{"compound": "SrCaSn", "space_group": "#216", "system": "(1 1 0) slab, 16.3 Å film", "method": "HSE06 hybrid DFT", "electron affinity [eV]": 2.6}
{"compound": "YFBr2", "system": "sheet", "method": "r2SCAN+rVV10", "electron affinity [eV]": 3.5}
{"compound": "Ca2B2SiO7", "space_group": "P-421m", "system": "(100) surface, 3.5 Å film", "method": "optB88-vdW", "electron affinity [eV]": 2.2}
{"compound": "SrNbNO2", "space_group": "#108", "system": "(1 0 0) slab, 11.1 Å film", "method": "DFT (PBEsol)", "electron affinity [eV]": 3.2}
{"compound": "Pb3SnS3Se", "space_group": "#160", "system": "(11-20) slab, 8.4 Å film", "method": "DFT (PBEsol)", "electron affinity [eV]": 3.5}
{"compound": "Cd3HgO4", "space_group": "Pmn21", "system": "(110) surface, 9.6 Å film", "method": "GAM", "electron affinity [eV]": 5.2}
{"compound": "ordered Rb0.5Li0.5Br", "space_group": "#129", "system": "(0 0 1) slab, 9.6 Å film", "method": "PBEsol+D3(BJ)", "electron affinity [eV]": 1.9}
{"compound": "W5S7Se3", "space_group": "Cm", "system": "sheet, 2 layers", "method": "r2SCAN+D3(BJ)-ATM+SOC", "remark": "doubtful", "electron affinity [eV]": 3.8}
{"compound": "M-type GdTaO4", "space_group": "#15", "system": "(0 1 0) slab, 5.5 Å film", "method": "HSE06 hybrid DFT", "electron affinity [eV]": 2.4}
{"compound": "Ta2RuNiSi2", "space_group": "#160", "system": "(11-20) slab, 4.1 Å film", "method": "r2SCAN+rVV10", "electron affinity [eV]": 4.3}
{"compound": "Hf3Zr2S5Se5", "space_group": "#8", "system": "two-dimensional (2D) nanosheet, 2 layers", "method": "r2SCAN+rVV10", "electron affinity [eV]": 5.2}
{"compound": "Sb2SSeTe", "system": "two-dimensional (2D) nanosheet", "method": "TASK", "electron affinity [eV]": 4.0}
{"compound": "Nb2Te3", "space_group": "#11", "system": "(0 1 0) slab, 5.4 Å film", "method": "optPBE-vdW", "electron affinity [eV]": 4.7}
{"compound": "PtSnS", "space_group": "#29", "system": "(1 0 0) slab, 12.2 Å film", "method": "HSE06 hybrid DFT", "electron affinity [eV]": 4.5}
{"compound": "ScAg2InO4", "space_group": "#164", "system": "(10-10) slab, 11.2 Å film", "method": "HSE06 hybrid DFT", "electron affinity [eV]": 4.1}
{"compound": "Bi2Sb2S3Se3", "system": "neutral antisite S on the Bi sublattice (3-fold site) in a sheet, 30-atom cell", "method": "PBEsol+D3(BJ)", "remark": "doubtful", "electron affinity [eV]": 5.0}
{"compound": "Tl2TeCl2Br4", "space_group": "#12", "system": "(0 0 1) slab, 12.1 Å film", "method": "DFT (PBEsol)", "electron affinity [eV]": 4.3}
{"compound": "RhAsP", "space_group": "#14", "system": "(1 0 0) slab, 10.9 Å film", "method": "HSEsol", "electron affinity [eV]": 5.2}
{"compound": "InGa2Te4", "space_group": "#121", "system": "(1 0 1) slab, 10.9 Å film", "method": "HSE06 hybrid DFT", "electron affinity [eV]": 4.7}
{"compound": "YBiO4", "space_group": "#13", "system": "(0 0 1) slab, 8.2 Å film", "method": "HSE06 hybrid DFT", "electron affinity [eV]": 5.5}
{"compound": "ordered Si0.5Ge0.25Sn0.25", "space_group": "#40", "system": "(1 0 0) slab, 8.0 Å film, hydrogen-capped", "method": "DFT-LDA", "electron affinity [eV]": 3.5}
{"compound": "HfZrS3Se", "space_group": "#12", "system": "two-dimensional (2D) nanosheet, 1 layer", "method": "r2SCAN+D3(BJ)", "electron affinity [eV]": 5.2}
{"compound": "CdSn3Se4", "space_group": "R-3m", "system": "(10-10) surface, 6.0 Å film", "method": "r2SCAN meta-GGA", "electron affinity [eV]": 4.6}
{"compound": "Ca3N2", "space_group": "P-3m1", "system": "(10-11) surface, 14.8 Å film", "method": "r2SCAN meta-GGA", "electron affinity [eV]": 1.3}
{"compound": "PtSiS", "space_group": "#29", "system": "(1 0 0) slab, 5.8 Å film", "method": "WC", "electron affinity [eV]": 4.4}
{"compound": "Pb2CdSnTe4", "space_group": "#99", "system": "(1 1 0) slab, 6.3 Å film", "method": "HSE06 hybrid DFT", "electron affinity [eV]": 3.9}
{"compound": "MgGaNO", "space_group": "#29", "system": "(1 0 0) slab, 14.0 Å film", "method": "SOGGA", "electron affinity [eV]": 3.3}
{"compound": "PbGe2F6", "space_group": "#12", "system": "(0 1 0) slab, 10.4 Å film", "method": "r2SCAN meta-GGA", "electron affinity [eV]": 2.2}
{"compound": "ZrS2Br2", "system": "Cl substituting for Br in a sheet, 3.57% Cl", "method": "TASK", "remark": "doubtful: the result may have an error that comes from the set-up or the analysis", "electron affinity [eV]": 4.2}
{"compound": "beta-Co2As2O7", "system": "(1 1 0) slab, 5.0 Å film", "method": "HLE16", "electron affinity [eV]": 7.8}
{"compound": "WMoS3Se", "system": "two-dimensional (2D) nanosheet", "method": "DFT (PBEsol)", "remark": "doubtful", "electron affinity [eV]": 4.1}
{"compound": "ordered MoS0.5Te1.5", "system": "two-dimensional (2D) nanosheet", "method": "HSE06 hybrid DFT", "remark": "doubtful", "electron affinity [eV]": 4.1}